HCOOH adsorbate on a clean NiAl(110) substrate, adsorbed as the whole molecule, 1.08 per square nanometre / r2SCAN+rVV10 / closest bonding distance of adsorbate C to surface Ni: 1.96 Å / closest bonding distance of adsorbate O to surface Al: 1.80 Å / largest adsorption-induced change in C-O bond length: 0.227 Å / largest adsorption-induced change in C-H bond length: -0.006 Å / largest adsorption-induced change in O-H bond length: 0.002 Å
hexafluoroacetylacetone (enol) adsorbed on bare Ni(111), adsorbed as the whole molecule, 1.20 per square nanometre / vdW-DF2 / closest bonding distance of adsorbate C to surface Ni: 2.03 Å